When the reaction [CHO2]* + MoCl5 → Cl* + [CHO2]MoCl4* at a full inhibitor layer of HCOOH (bound by HCOOH → CHO2* + ½ H2; 7.4 per nm²), less one molecule per cell, on bare W(110) (1.48 nm² cell) is calculated with r2SCAN+rVV10, the reacting Mo-O distance at the transition state is 2.07 Å, the reacting Mo-Cl distance at the transition state is 3.01 Å and the reacting Cl-W distance at the transition state is 2.35 Å.
When the reaction Mo(CO)6 → Mo(CO)5* + CO at a full inhibitor layer of bis(dimethylamino)dimethylsilane (bound by SiMe2(NMe2)2 + H* → SiC4H12N* + C2H7N; 1.8 per nm²), less one molecule per cell, on amorphous Al2O3 with 7.2 OH per nm² (1.11 nm² cell) is calculated with r2SCAN+rVV10 (remark: an unconfirmed saddle; one patch of a glass that a learned potential made; the slab has a lower form), the reacting Mo-O distance at the transition state is 2.66 Å and the reacting Mo-C distance at the transition state is 2.62 Å.
We ran r2SCAN+rVV10 on the reaction Mo(CO)6 → Mo(CO)5* + CO at a full inhibitor layer of 2,2,6,6-tetramethyl-3,5-heptanedione (enol) (bound by Hthd + OH* → C11H19O2* + H2O; 1.4 per nm²) on a-SiO2 (4.1 OH/nm²) (A = 1.45 nm² per cell) (remark: an unconfirmed saddle; one patch of a glass that a learned potential made; the reference layer relaxed to a lower form; the slab has a lower form) and found that its reacting Mo-O distance at the transition state is 2.96 Å and its reacting Mo-C distance at the transition state is 3.25 Å.
We ran r2SCAN+rVV10 on the reaction [C2H3O2]* + MoCl5 → Cl* + [C2H3O2]MoCl4 at a full inhibitor layer of acetic acid (bound by AcOH + NH2* → C2H3O2* + NH3; 4.3 per nm²) on amorphous Si3N4 film surface with NH2 and NH site densities of 4.3 and 4.3 nm⁻², respectively (A = 1.16 nm² per cell) (remark: an unconfirmed saddle; one patch of a glass that a learned potential made; the slab has a lower form) and found that its reacting Mo-O distance at the transition state is 2.68 Å, its reacting Cl-Si distance at the transition state is 3.32 Å, its reacting Mo-Cl distance at the transition state is 2.31 Å and its reacting O-Si distance at the transition state is 2.03 Å.
We ran r2SCAN+rVV10 on the reaction MoO2(acac)2 → MoO(acac)2* + O* (MoO2(acac)2 = bis(acetylacetonato)dioxomolybdenum) at a full inhibitor layer of acetic acid (bound by AcOH → C2H3O* + O* + ½ H2; 3.9 per nm²) on bare (110) face of molybdenum (A = 1.54 nm² per cell) and found that its reacting Mo-O distance at the transition state (shorter of two) is 2.04 Å and its reacting Mo-O distance at the transition state (longer of two) is 2.65 Å.